{"formula": "Cu3O4V", "sg": "Cm, #8", "xc": "r2SCAN+U", "mass per unit volume [g/cm3]": 5.51}